formula  space group  method  formation enthalpy [eV per atom]
orthorhombic AgCaO₄P  Cmcm  r2SCAN  -2.40